{"formula": "wurtzite AlN", "sg": "P63mc", "case": "B on Al's site next to O on N's site, charge 0, Cs symmetry", "xc": "DFT (r2SCAN)", "average distance between the defect B atom and 3 neighboring N atoms [Å]": 1.604, "average distance between the defect O atom and 3 neighboring Al atoms [Å]": 1.826, "net spin magnetic moment [μ_B]": 1}